First-principles data

* Re_3 adsorbed on the (2×1) O/Mo(110) surface with 0.50 ML O in triply coordinated sites, best structure found, including reacted configurations: r2SCAN+rVV10 (remark: it reacts with the surface, and a lower structure may well be missing) minimum Re–Re distance within the cluster 2.42 Å, nearest-neighbor distance to a surface O atom 1.82 Å, cluster charge by Bader (QTAIM) partitioning 0.97 e, net Hirshfeld spin moment of the cluster 0.0 μ_B, adhesion energy relative to the free cluster frozen in its supported geometry (positive = bound) 14.15 eV
* amorphous In-Zn oxide (In:Zn = 2:1), In atom (neighbours O at 2.06, 2.07, 2.14, 2.19 and 2.23 Å; nearest metal Zn at 3.04 Å; 2.48 Å from the defect) at an O vacancy (charge +2; the missing O was bonded to 3 In; nearest metals In at 2.0 Å, In at 2.5 Å, In at 3.4 Å, In at 3.5 Å and In at 3.7 Å): LAK ΔSCF on r2SCAN geometries (remark: not checked against measurements; a learned potential made the glass; without the cell's charged background, about 0.2 eV higher per unit of positive charge) In 3d core-level binding energy shift relative to the In average in the defect-free film 0.11 eV
* hydroxylated m-HfO2(001) slab with 7.6 bridge-bonded OH per nm² of surface, Cl atom (bonded to Mo, and to Hf of the surface; accepting an H bond from O) of intact adsorbed MoO2Cl2, surface coverage 0.95 nm⁻²: r2SCAN ΔSCF on r2SCAN+rVV10 geometries (remark: its lab check passed, but had no case like this) Cl 2p3/2 binding energy (referenced to the vacuum level of the adsorbate-free surface, calibrated to one measured line) 203.51 eV
* wurtzite AlN, Ca_{Al}-S_{N} complex, charge +1, spin 1/2, about Cs symmetry, nucleus: Al with 4 N at 1.87 to 1.90 Å, 4.51 Å from the atom with the most spin, mean of 2 alike: PBEsol on HSE06 geometries ²⁷Al quadrupolar coupling constant -2.77 MHz, Voronoi spin population of the atom 0.005 electrons
* gaseous P(SiMe3)Cl2, name: dichloro(trimethylsilyl)phosphine: PBE0-D3(BJ)//ωB97X-D3(BJ) (remark: not checked against measurements) vertical IE 8.56 eV, adiabatic ionization potential 7.96 eV, electron affinity (adiabatic) 1.29 eV, negative-ion vertical detachment energy 3.21 eV
* isolated Li atom on suspended defect-free single-layer 2H-WSe2, strained 6% biaxially in tension, at the saddle point for penetration through the sheet: r2SCAN+rVV10 distance from the sheet's mid-plane 0.41 Å, Bader charge of Li 0.82 e, Hirshfeld magnetic moment of Li 0.03 μ_B, total spin magnetic moment 1 μ_B, nearest-neighbour Li–Se distance 2.36 Å, nearest-neighbour Li–W distance 2.39 Å
* SnHCl + SiH4 → SnH2 + SiH3Cl (gas-phase ligand exchange): transition-state theory with Eckart tunneling on r2SCAN-D4//ωB97X-D3(BJ) (remark: not checked against measurements) log10 of the high-pressure-limit rate constant (cm³ molecule⁻¹ s⁻¹) at 100 °C -21.2, log10 of the high-pressure-limit rate constant (cm³ molecule⁻¹ s⁻¹) at 200 °C -19.4, log10 of the high-pressure-limit rate constant (cm³ molecule⁻¹ s⁻¹) at 300 °C -18.3, log10 of the high-pressure-limit rate constant (cm³ molecule⁻¹ s⁻¹) at 400 °C -17.4
* hexagonal La2O3 (space group P-3m1), point defect Co_{La}, net spin moment: 2 μB for charge -2, 1 μB for charge -3: r²SCAN (remark: it has rearranged away from the named sites; the host itself traps this carrier about as well; this method missed its lab check) E(3-/2-) - E_VBM 4.12 eV, E_CBM - E(3-/2-) 0.11 eV
* reaction Ru(hfac)2(CO)2* → Ru(hfac)2(CO)* + CO* on Ru(0001) precovered with 13.2 Al per nm², 1.59 nm² cell, hfac: hexafluoroacetylacetonate: rev-vdW-DF2 (remark: this method missed its lab check on clean surfaces' barriers; the surface itself rearranges; the search may have missed a lower arrangement of the layer) ETS − E(gas-phase reactant) -2.42 eV
* diamond cubic Si (space group Fd-3m), C_{Si}-S_{Si} complex, net spin moment: 1 μB for charge +1, 0 μB for charge 0: HSE06 + one-dimensional multiphonon theory (remark: other routes probably dominate; such values missed their lab check badly, and real capture can be far faster) direct MPE electron capture cross section at 300 K (initial charge +1) 4.1e-21 cm², direct MPE electron capture cross section at 150 K (initial charge +1) 4.3e-22 cm², direct MPE electron capture cross section at 450 K (initial charge +1) 3.9e-20 cm², direct multiphonon electron capture coefficient at 300 K for the defect in charge state +1 8.5e-14 cm³/s, activation energy of the electron capture cross-section near 300 K, charge state +1 0.13 eV
* ZnTe (space group F-43m) doped with 5.6×10²⁰ cm⁻³ I occupying 3.12% of the Te sublattice, neutral dopant repeated periodically, cell clamped at the dopant-free r2SCAN+rVV10 lattice, SO coupling ignored: LAK on r2SCAN geometries (remark: not checked against measurements) Fermi velocity relative to that of the undoped band, corrected for supercell zone folding 0.97, unfolded-band spectral weight at kF 95 %, I character of the band at the Fermi surface 2.9 %, projected weight of the undoped band on the atom to be replaced, at the Fermi surface 1.4 %
* the reaction Ti(N(CH3)2)3(Cp)* → Ti(CH3NCH2)(N(CH3)2)2(Cp)* + H* on Si-terminated C54-TiSi2(111) precovered with 17.6 Ti per nm², 1.82 nm² cell: optB88-vdW//rev-vdW-DF2 (remark: the same calculation in rev-vdW-DF2 missed its lab check on clean surfaces' barriers; the program warned about an electronic state; an adsorbed state may be short-lived) activation energy (Ea) relative to the adsorbed reactant state 0.39 eV
* HCl* → Cl* + H* on mixed Al/Ir-terminated IrAl(110), Cl-precovered at 7.8 per nm², periodic surface cell of 1.02 square nanometres: r2SCAN+rVV10//rev-vdW-DF2 (remark: the same calculation in rev-vdW-DF2 missed its lab check on clean surfaces' barriers; the layer rearranges into a higher form than its reference, and a lower one may exist; the barrier may be too high, as the path starts above the reactants' lowest state) reverse reaction barrier with respect to separately adsorbed products 0.97 eV
* outward diffusion of F at the Ni/Si-terminated NiSi(111) surface, axes b < a < c, the most weakly bound atom of an adsorbed layer of 5.2 F atoms/nm² (4 per cell), with the others left on the surface, from its most stable site 2.15 to 4.3 Å deep to that up to 2.15 Å deep: RPBE on rescaled rev-vdW-DF2 geometries (remark: not checked against measurements) overall classical barrier height (ZPE excluded) 0.80 eV
* a single V adatom on Fe(100): RPBE (remark: the same calculation in r2SCAN+rVV10 missed its lab check on barriers; functionals disagree on its spin) E_exch, barrier for swapping with a top-layer atom 0.758 eV
* aluminum on the zirconium site near the interface of a-ZrO2 on a-Al2O3, within a-ZrO2, 1.3 Å beyond interface 1, first shell of 7 O: HSE (remark: one site in one model; a metastable level; involves a charge at which the stack's own anions bond to each other; not converged with the cell's size; this method missed its lab check; includes rebonding) ΔQ between the relaxed geometries of charge states +1 and 0 19.6 amu^½ Å
* MoC (space group P-6m2), dissolved Cd, chemical potentials bounded by the elemental phases or spontaneous vacancy formation, competing compounds not considered: PBEsol on r2SCAN geometries (remark: not checked against measurements) equilibrium Ea for interstitial diffusion from the ground-state site, Mo-rich 8.37 eV, equilibrium Ea for interstitial diffusion from the ground-state site, C-rich 8.82 eV
* α-cristobalite SiO2(101) with 4.9 single Si-OH groups per nm², reaction O-AlMe(OiPr)* + OH → O-Al(OH)(OiPr)* + Me (ligand's substitution by a radical; following O-H* + AlMe2(OiPr) → O-AlMe(OiPr)* + CH4; the grafted Al is bonded to one O and one OH of the surface), 1.63 nm² simulation cell: r2SCAN+rVV10 (remark: not checked against measurements; a barrierless path may exist; the saddle may be that of another motion) apparent barrier referenced to separated reactants -1.49 eV, ΔE‡_rev (adsorbed products) 0.92 eV
* InGaAs2, recoiling As atom, CuAu-ordered zinc blende structure, bonded to 2 Ga and 2 In, 144-atom cell at 0 K, kicked about 3° off [1-11], 5° from pointing at a bonded neighbour, on a line that passes 0.2 Å from the Ga atom 2.5 Å ahead, one trajectory after a recoil of 9.95 eV: r²SCAN (remark: not checked against measurements) maximum potential energy along the trajectory relative to the perfect crystal 7.93 eV
* amorphous In-Ga-Zn-O (In:Ga:Zn = 3:2:1), O atom (bonded to 1 In and 2 Ga; 2.89 Å from the defect) at an O vacancy (charge +2; the missing O was bonded to 4 In; nearest metals In at 2.3 Å, In at 2.4 Å, In at 2.6 Å, In at 2.7 Å and Ga at 3.3 Å): HSE06 on r2SCAN geometries (remark: such values missed their lab check; a learned potential made the glass; the structure isn't a minimum in HSE06) oxygen-17 quadrupolar coupling C_Q 5.91 MHz
* Si-H bond of SiF3-H broken by aqueous HF2⁻ in the presence of NH4⁺, microsolvated by 3 additional H2O, c(preassociated etchant) = 1 mol/L, associative path: ωB97M-V/SMD//B3LYP-D4 (remark: this method missed its lab check; no saddle was found, so a constrained structure stands in for it) ΔG‡(TS1) vs. separated reactants (Si–O formation + H transfer, 25 °C) 31.7 kJ/mol
* 4H-SiC, Si_{C}-F_{i} complex, 4H phase, q = +3, C lattice site with 4 C–Si distances of 1.89 Å: r²SCAN Bader effective charge of an individual Si atom at a distance of 0.9 Å from the defect center 0.39 e, Bader effective charge of an individual Si atom at a distance of 2.3 Å from the defect center 2.74 e, average Bader charge of 2 Si atoms 2.4 Å from the defect center (lower-valued of 2 types at that distance) 2.52 e, q_Bader(Si) for one atom 2.4 Å from the defect center (higher of 2 distinct values at this distance) 2.80 e, Bader effective charge of an individual C atom at a distance of 2.4 Å from the defect center -2.74 e, mean QTAIM charge q(C) of 2 atoms 2.8 Å from the centre of the defect -2.73 e
* amorphous In-Ga-Zn-O (In:Ga:Zn = 3:1:1), O atom (bonded to 3 In and 1 Zn; 3.14 Å from the defect) at an O vacancy (charge +2; the missing O was bonded to 2 In and 1 Ga; nearest metals Ga at 1.8 Å, In at 2.0 Å, In at 2.5 Å, In at 3.4 Å and Zn at 3.5 Å): r²SCAN (remark: such values missed their lab check; a learned potential made the glass; includes a lasting rearrangement of the glass; the sign means little, as η is near 1) oxygen-17 quadrupolar coupling C_Q 2.83 MHz, EFG asymmetry parameter η 0.94
* Pt diffusion along the Σ5 (210)[001] symmetric tilt grain boundary in fcc Ir: RPBE (remark: the same calculation in r2SCAN missed its lab check) energy of substitutional Pt relative to the lowest-energy Pt configuration there 0.00 eV, relative stability of the Pt_Ir–V_Ir pair (energy above the most stable Pt state there) 1.23 eV, relative energy of the Pt interstitial or interstitialcy, referenced to the most stable Pt state there 1.74 eV
* bare β-Ga2O3(010), O atom (bonded to H and C; donating an H bond to O) of intact adsorbed HCOOH, coverage 0.73 per nm²: r2SCAN on r2SCAN+rVV10 geometries (remark: the surface is metastable, as it has a lower form; at best metastable, as a reacted form is lower; a bond of the surface opens) ground-state partial charge on O from Bader analysis -1.25 e, QTAIM charge of O in the presence of the core hole, including the hole's charge -0.74 e, ΔN_Bader of the adsorbate (core-hole state minus ground state, overestimates charge transfer) 0.31
* aqueous complex formation ([VO(H2O)5]^2+ + C4H4O6^2- = [VO(C4H4O6)(H2O)3] + 2 H2O), ligand, in any protonation state: L-tartrate: LC-ωPBE-D3(BJ)/SMD//B3LYP-D4 with no outer waters (remark: the same calculation in ωB97M-V/SMD missed its lab check; the method's mean absolute error on like measurements is 10.4 log units) log₁₀ K_bind (25 °C) 16.0
* the first transition state in the aqueous cleavage of the Si-N bond of Si(NH2)2F-NHSiH3 (a cluster model of silicon nitride) by OH⁻, 6 further explicit waters, etchant at 1 mol/L, associative path; at this point: Si-O forms and H transfer: ωB97M-V/SMD//B3LYP-D4 Si(central)–N(leaving) Wiberg index 0.76, IAO partial charge of the central Si 1.84 e, IAO charge on the leaving N -1.20 e, Wiberg bond index (WBI) for the incipient Si–O bond 0.11
* ZrSi2 (space group Cmcm), point defect Co_{i}: PBEsol on r2SCAN geometries (remark: not checked against measurements) E_sol(Co) vs. bulk Co -1.43 eV
* amorphous In-Ga-Zn oxide (In:Ga:Zn = 2:1:2), O atom (bonded to 3 In and 1 Ga; 3.13 Å from the defect) at an O vacancy (charge +2; the missing O was bonded to 2 In and 1 Ga; nearest metals Ga at 2.0 Å, In at 2.2 Å, In at 2.5 Å, Ga at 3.3 Å and Zn at 3.6 Å): HSE06 on r2SCAN geometries (remark: such values missed their lab check; a learned potential made the glass; includes a lasting rearrangement of the glass) oxygen-17 quadrupolar coupling C_Q 2.70 MHz
* cubic InP (space group F-43m), N_{P}-O_{P} complex, charge 0, spin 1/2, about Cs symmetry, nucleus: In with 1 N at 2.23 Å and 3 P at 2.58 to 2.59 Å, 3.72 Å from the atom with the most spin: DD-PBE0 on HSE06 geometries (remark: the isotropic part lacks core polarization) ¹¹⁵In isotropic hyperfine constant 188 MHz, axial hyperfine parameter b for indium-115 (with A∥ = a + 2b) 8.03 MHz
* association complex formed by AlH2Cl and BH3 in the gas phase before they exchange ligands to yield AlH3 and BH2Cl, singlet state: PBE0-D3(BJ)//ωB97X-D3(BJ) (remark: not checked against measurements) ΔH(298 K) relative to separated reactants -176.2 kJ/mol
* In interstitial near the amorphous Al2O3/amorphous InGa3Zn2O8 interface, 2.8 Å into the amorphous InGa3Zn2O8 from interface 1, bonded to 6 O at charge +3, bonded to 1 Ga + 3 O at charge +1: HISS (remark: one site in one model; a metastable level in HSE06; the glass itself may hold the carrier; includes a wider rearrangement of the stack; not converged with the cell's size; the same calculation in HSE06 missed its lab check) E(+3/+2) − EV, with EV of amorphous InGa3Zn2O8 3.72 eV